Computed values

the hafnium/CdZnTe2(001) contact was studied in r2SCAN with HSE06 band edges (remark: this method failed a lab check: a barrier's change between two contacts on one III–V crystal; this method failed a lab check: a barrier's change between two nitrides or other such compounds on Si or Ge), where its electron barrier equals 0.57 eV and its hole barrier equals 0.91 eV.
C2/m As2Te3(001) on P42/mnm GeO2(100) was studied in r2SCAN+rVV10, where its work of separation equals 0.23 J/m², its shortest distance across equals 2.96 Å and its interface dipole equals -0.70 eV.